Crystal & Symmetry & System & Theory & Remark & Result \\
\hline
gaseous CO & - & name: carbon monoxide & ωB97M-V//ωB97X-D3(BJ) & - & C 2s AO contribution to the ionized MO (vertical ionization) 56 %; C 2p AO contribution to the ionized MO (vertical ionization) 32 %; O 2p AO contribution to the ionized MO (vertical ionization) 8 %; contribution from outside the free atoms' occupied shells to the orbital emptied by vertical ionisation 4 %; root-mean-square radius of the orbital emptied on vertical ionisation 1.0 Å \\
fcc Ir Σ51(117)[1-10] STGB & - & - & DFT (r2SCAN) & this method missed its lab check & GBE (grain boundary energy) 1.728 J m-2; grain boundary excess volume per unit area 0.32 Å \\
4-layer WSe$_{2}$ structure ordered AbA, BaB, AbA, BaB from bottom to top & - & sites labeled bottom to top, uppercase for anions and lowercase for cations & HSE06 on r2SCAN+rVV10 geometries & not checked against measurements & absolute Γ-point VBM position (referenced to the vacuum above) -5.260 eV; wavefunction weight on layer 1 from the bottom at the valence band edge E$_{v}$ 10 %; wavefunction weight on layer 2 from the bottom at the valence band edge E$_{v}$ 40 %; wavefunction weight on layer 3 from the bottom at the valence band edge E$_{v}$ 40 %; wavefunction weight on layer 4 from the bottom at the valence band edge E$_{v}$ 10 %; E$_{CBM}$(0.53 Γ→K) − E$_{vac}$ (top side) -3.616 eV \\
Mo & Im-3m & in uniaxial strain normal to (100), lateral lattice held & DFT (r2SCAN) & not checked against measurements; in r2SCAN an instability sets in before the peak & ideal strength under uniaxial strain (first maximum of the true stress) 47.7 GPa; critical engineering strain ε$_{c}$ at peak tensile stress 27 %; ideal strength normalized by the longitudinal modulus 0.098 \\